First-principles data

eta-Sn4Au [Ccce] | r2SCAN+rVV10 | density 8.91 g/cm³ | energy above competing phases 55 meV/atom | cohesive energy 3.54 eV/atom | states at Fermi level 0.41 per eV per atom [observed: Sn4Au (η, PtSn4 type, Aea2): density 9.2 g/cm³]
tetragonal ordered Hf0.5Zr0.5O2 [P-4m2] | r2SCAN | hole self-trapping energy 0.70 eV | depth of the self-trapped hole's level 2.46 eV
orthorhombic NiBaO2 [Pnma] | the study of doping limits (r2SCAN+rVV10, against HSE06's band edges) | n-type doping limit below the conduction-band bottom 0.93 eV
CsThPd4Si2P2 [P4/mmm] | r2SCAN | shear modulus 28 GPa | Young's modulus 73 GPa
tetragonal Cr4YC4(130) surface [I4/m] | r2SCAN (remark: on (130), N next to Y, H to C and Y) | barrier to splitting adsorbed NH3 in r2SCAN 0.86 eV | transition-state energy for splitting NH3 in r2SCAN -0.1 eV
rhombohedral Pt2MgTe2 [R-3m] | r2SCAN | magnetic moment 0.00 μB/atom
monoclinic Ti4Ga2O9 [C2/c] | r2SCAN (remark: the magnetic order is undecided) | magnetic moment 0.00 μB/atom
tetragonal HfMgLi2O4 [I-4m2] | r2SCAN | volume 9.8 Å³/atom